First-principles data

DFT (r2SCAN) run on yttrium hafnate (Y2Hf2O7) in P2_1 finished: enthalpy of formation = -3.80 eV atom⁻¹
DFT-PBE run on Zn3Mn5O8 in C2 finished: enthalpy of formation = -1.37 eV atom⁻¹
DFT-PBE run on MnHfTaO6 in Fdd2 finished: enthalpy of formation = -2.67 eV atom⁻¹
r2SCAN+rVV10 run on K2NiBr6 in Fm-3m finished: enthalpy of formation = -1.09 eV atom⁻¹